* triclinic YScMg3 (P-1): r2SCAN magnetic moment 0.10 Bohr magnetons per atom
* cubic CrMn22C6 (Fm-3m): r2SCAN magnetic moment 0.00 Bohr magnetons per atom
* trigonal Ni3P2S8 (P-3m1): r2SCAN+rVV10 magnetic moment 0.00 Bohr magnetons per atom
* triclinic Li8NbO6 (P-1): r2SCAN magnetic moment 0.00 Bohr magnetons per atom